compound  symmetry  case  experiment  theory  formation energy from the elements [eV/atom]
Cd4Si2O7F2  P21/c  -  -  hybrid DFT (HSE06)  -2.10
Co2LaP4  I4/mmm  -  -  DFT (PBEsol)  -0.85
InN32ReSr23W7  Cm  -  -  r2SCANh  -1.06
Zn11Mn6Fe6O32  R-3m  -  -  r2SCAN+U  -1.75
Be8O33Se8  P1  -  -  DFT (r2SCAN)  -1.35
CsGa2Pt  R-3m  -  -  r2SCAN+rVV10  -0.47
Ga37Nb9Ti9Zn17  Cmmm  spin-restricted  -  DFT (r2SCAN)  -0.33
As24EuGe16P8Zn15  P1  -  -  DFT (r2SCAN)  -0.24
Bi2O9Sr4  P21/c  -  -  DFT (r2SCAN)  -2.20
CaW4Ru45Os6  P-6m2  -  -  DFT (r2SCAN)  0.02
Al3Ni5Si5  R3m  -  -  DFT (r2SCAN)  -0.49
In2MgS3Se  C2/m  -  -  r2SCAN+rVV10  -1.01
In3TaTe4  I-43m  -  -  DFT (r2SCAN)  -0.25
CdHg2SSeTe  Cc  -  -  r2SCAN+rVV10  -0.35
Cr3Si-type trimolybdenum silicide  -  -  formation enthalpy = -125.2 kJ/mol, or -0.3244 eV/atom (single crystal, 298 K)  DFT (r2SCAN)  -0.33
Ti3O3N2  Immm  -  -  hybrid DFT (HSE06)  -2.31
GaN2Th2  P4/nmm  -  -  DFT (LDA)  -1.41
BeCa7F48Mg16  Cm  -  -  r2SCAN0  -3.97
Ni4As3P2  P-6m2  -  -  DFT (r2SCAN)  -0.29
orthorhombic O3SrTc  -  -  -  DFT (r2SCAN)  -2.43
BeSi12N16  P1  -  -  DFT (r2SCAN)  -1.12
ErZn2  Imma  -  -  DFT (r2SCAN)  -0.46
CsNi30Sn6Te12  Cmmm  -  -  r2SCAN+rVV10  -0.22
As4BaCsRu4  P4/mmm  -  -  DFT (r2SCAN)  -0.66
AgCuSiTe4Zn  I-4  -  -  HSE06+D3  -0.19
MnO  I-4m2  -  MnO (cubic, Fm-3m): formation enthalpy = -385.1 kJ/mol (298 K)  r2SCAN+U  -1.97
INd5Zn4  P4/mmm  -  -  r2SCAN+rVV10  -0.46
AlGeOsTa  P4/nmm  -  -  DFT (r2SCAN)  -0.34
lithium niobite  Cm  -  -  DFT (r2SCAN)  -2.44
CuRhTe4  P2/m  -  -  r2SCAN+D4  -0.26
copper indium ditelluride  I-42d  -  formation enthalpy = -107.1 kJ/mol  DFT (r2SCAN)  -0.37
Al2Mn2Si  P4/nmm  -  -  DFT (r2SCAN)  -0.28